Simulation summary

Calculations on the hafnium tin oxide HfSnO4 [P-4m2] (at 12 GPa) with MS2 yield a calculated direct gap Eg,dir of 2.724 eV.
With SOGGA11-X, we obtain for Cd6S2SeTe3 [P3m1] (+2% uniaxial strain along [0001], other dimensions held) a calculated direct gap Eg,dir of 2.407 eV.
Calculations on Au2CdSiS3Te [Cm] with hybrid DFT (HSE06) yield a calculated direct gap Eg,dir of 1.118 eV.
Calculations on MgCu2SiSSe3 [Cm] (+0.8% equibiaxial strain in (001)) with DD-r2SCANH yield a calculated direct gap Eg,dir of 2.441 eV.
Calculations on TiSn2S3Se3 [R3] (-1% uniaxial deformation along [11-20]) with HSE06+D3 yield a calculated direct gap Eg,dir of 1.274 eV, an energy difference ΔE with respect to the unstrained lattice of 0.830 meV atom⁻¹ and an axial stress under uniaxial loading (tensile positive) of -0.995 GPa.
With optPBE-vdW, we obtain for Cd5Hg2STe6 [Cm] (remark: doubtful: the gap is so narrow that the bands may be crossed or inverted) a calculated direct gap Eg,dir of 0.105 eV.
Calculations on Al8P5Bi3 [Amm2] with hybrid DFT (HSE06) yield a calculated direct gap Eg,dir of 0.901 eV, a reciprocal of the direction-averaged inverse hole effective mass of 0.283 m₀, a VRH shear modulus G of 39.05 GPa, an isotropic Young's modulus in the Voigt–Reuss–Hill (VRH) scheme of 98.72 GPa, a Poisson's ratio (Voigt–Reuss–Hill average) of 0.264 and a speed of sound (longitudinal, polycrystalline) of 5.336 km/s.
With DFT (r2SCAN), we obtain for MgAl10O16 [R3m] (+1.6% uniaxial strain along [1-100]) a calculated direct gap Eg,dir of 5.564 eV.
With HSE06+D3(BJ), we obtain for S2As2O9 [P21/c] (at 1.5 GPa) a calculated direct gap Eg,dir of 6.133 eV.
Calculations on the calcium titanium oxide CaTi2O5 [P-1] with hybrid DFT (HSE06) yield a calculated direct gap Eg,dir of 4.568 eV and a median photon energy hν for optical transitions of 8.332 eV.
With hybrid DFT (HSE06), we obtain for the rubidium mercury scandium telluride RbHg2ScTe4 [I222] (strained +2.25% in shear between [010] and [100]) a calculated direct gap Eg,dir of 2.368 eV, a reciprocal of the direction-averaged inverse hole effective mass of 1.308 m₀, an energy difference ΔE with respect to the unstrained lattice of 0.150 meV atom⁻¹ and a τ of 0.199 GPa.
Calculations on gallium dibromide [Cm] (cell parameters taken from GaI2) with hybrid DFT (HSE06) yield a calculated direct gap Eg,dir of 4.500 eV and a reciprocal of the direction-averaged inverse hole effective mass of 1.748 m₀.